DFT results

compound, case, functional, remark, "Hf 4f7/2 BE (vs. E_vac of the adsorbate-free surface, one-point calibration to experiment) [eV]"
amorphous HfO2 with 6.7 F atoms/nm², "surface Hf atom (bonded to 3 O and 3 F, and to C of the adsorbate; 2.7 Å below the adsorbate-free surface's top heavy atom) beside intact adsorbed CO, coverage 0.84 per nm²", PBEsol ΔSCF on r2SCAN+rVV10 geometries, "its lab check passed, but had no case like this; one small patch, and a learned potential made the glass; the surface is metastable, as it has a lower form; its calibration, in a metal, may not carry over; less sure for a transition metal in a compound", 22.28